DFT results

Task: estimate the r²SCAN+rVV10 result for CuGa$_{5}$O$_{8}$ (F$\bar{4}$3m).
Answer: K$_{0}$ 193 GPa